Li3U2ZrS6 (C2/m) by DFT (r2SCAN) => size of the spin moment per uranium atom with spin-orbit interaction included 2.17 μ_B
Sn2PuSb (P4/mmm) by r2SCAN+rVV10 => size of the spin moment per plutonium atom with spin-orbit interaction included 4.97 μ_B
ReEuBa2O6 (I4/m) by DFT (r2SCAN) => size of the spin moment per europium atom with spin-orbit interaction included 6.26 μ_B, size of the spin moment per rhenium atom with spin-orbit interaction included 0.67 μ_B, total spin moment M_spin with spin–orbit coupling (SOC) 7.92 μB per formula unit
IrMnP (Pnma) by DFT (r2SCAN) => size of the spin moment per manganese atom with spin-orbit interaction included 3.66 μ_B, total spin moment M_spin with spin–orbit coupling (SOC) 3.55 μB per formula unit
ZrCu2TlF8 (C2/m) by DFT (r2SCAN) => size of the spin moment per copper atom with spin-orbit interaction included 0.42 μ_B, total spin moment M_spin with spin–orbit coupling (SOC) 0.99 μB per formula unit
MoW3Tl2O12 (C2/m) by r2SCAN+U => size of the spin moment per molybdenum atom with spin-orbit interaction included 1.06 μ_B, total spin moment M_spin with spin–orbit coupling (SOC) 1.99 μB per formula unit
Fr3FeF6 (Fm-3m) by r2SCAN+U => size of the spin moment per iron atom with spin-orbit interaction included 4.09 μ_B
TlZnCe (P6_3/mmc) by DFT (r2SCAN) => size of the spin moment per cerium atom with spin-orbit interaction included 1.14 μ_B